ordered Mg0.5Hg0.25Zn0.25Se0.25Te0.75 (space group Pm) by r2SCAN -> calculated band gap 1.3 eV